Calculated properties

With r2SCAN, we obtain for CaMgGe₂O₆ (space group R3) a net spin moment of 0.00 μB/atom.

With r2SCAN, we obtain for CeRuH₃ (space group Pm3̄m) a net spin moment of 0.22 μB/atom.

With r2SCAN+U, we obtain for Li₂CoO₃ (space group Cmc2₁) a net spin moment of 0.00 μB/atom.

Calculations on CuI (space group P-3m1) with HSE06+D3 yield a net spin moment of 0.00 μB/atom.

Calculations on Ta₂RuB₂ (space group P4/mbm) with r2SCAN yield a net spin moment of 0.00 μB/atom.

With r2SCAN, we obtain for Nb₃Re₃Si₂B (space group Fmmm) a net spin moment of 0.00 μB/atom.

With r2SCAN, we obtain for Sc₄Sn₂Ge (space group I4̄2d) a net spin moment of 0.00 μB/atom.

Calculations on stannite copper zinc germanium sulfide (space group I4̄2m) with r2SCAN yield a net spin moment of 0.00 μB/atom.

Calculations on Na6HS2F (space group Fm-3m) with r2SCAN+rVV10 yield a net spin moment of 0.00 μB/atom.

Calculations on beta-lithium orthotantalate with r2SCAN+rVV10 yield a net spin moment of 0.00 μB/atom.

Calculations on CaTl₃ (space group Pm3̄m) with r2SCAN+rVV10 yield a net spin moment of 0.00 μB/atom.

With r2SCAN+U, we obtain for α-manganese tetrafluoride (remark: the magnetic order is undecided) a net spin moment of 0.00 μB/atom.

Calculations on Li₂MgSi (space group F4̄3m) with r2SCAN yield a net spin moment of 0.00 μB/atom.

Calculations on Zn₅Al (space group P6₃/mmc) with PBEsol yield a net spin moment of 0.00 μB/atom.

With r2SCAN, we obtain for ThPaC₂ (space group R3̄m) a net spin moment of 0.00 μB/atom.

With rev-vdW-DF2, we obtain for SbTeI (space group Pnma) a net spin moment of 0.00 μB/atom.

Calculations on CaMgP₂Se₆ (space group R3) with r2SCAN+rVV10 yield a net spin moment of 0.00 μB/atom.

Calculations on CaCu₂Zn₃ (space group P6/mmm) with PBEsol yield a net spin moment of 0.00 μB/atom.

Calculations on NdPtSiF (space group P4/nmm) with r2SCAN (remark: 4f moments left out) yield a net spin moment of 0.00 μB/atom.

Calculations on ZrBe₂ (space group P6₃/mmc) with r2SCAN yield a net spin moment of 0.00 μB/atom.

Calculations on InGa₂Se₃ (space group C2/c) with r2SCAN+rVV10 yield a net spin moment of 0.00 μB/atom.

With r2SCAN+rVV10, we obtain for PdSbTe (space group P213) a net spin moment of 0.00 μB/atom.

With r2SCAN, we obtain for CsBO(OH)₂ (space group P4bm) a net spin moment of 0.00 μB/atom.

With r2SCAN, we obtain for Sr₃Sc₂O₅I₂ (space group Cmcm) a net spin moment of 0.00 μB/atom.

Calculations on HfZr₃ (space group Pm3̄m) with r2SCAN yield a net spin moment of 0.00 μB/atom.

With r2SCAN+rVV10, we obtain for CsAlTe₂ (space group C2/c) a net spin moment of 0.00 μB/atom.

With rev-vdW-DF2, we obtain for PdPtTe3 (space group R-3m) a net spin moment of 0.00 μB/atom.

With r2SCAN+rVV10, we obtain for Cu₂ZnSiTe₄ (space group Pm) a net spin moment of 0.00 μB/atom.

With r2SCAN+rVV10, we obtain for P2O3S2 (space group Ccc2) a net spin moment of 0.00 μB/atom.

Calculations on TmTl7 (space group Fm-3m) with r2SCAN (remark: 4f moments left out) yield a net spin moment of 0.00 μB/atom.

With r2SCAN+D4, we obtain for BiPO4 (space group P21/m) a net spin moment of 0.00 μB/atom.

Calculations on KHf3Bi5 (space group R3m) with r2SCAN+rVV10 yield a net spin moment of 0.00 μB/atom.